r2SCAN with semicore states gives an O atom (bonded to 2 In and 1 Zn at 1.97 to 2.07 Å) in InGaZnO4 (amorphous, low density, 5.53 g/cm³) (quenched sample no. 8, free of defects) (remark: such values missed their lab check; a learned potential made the glass) a ¹⁷O C_Q of 5.04 MHz.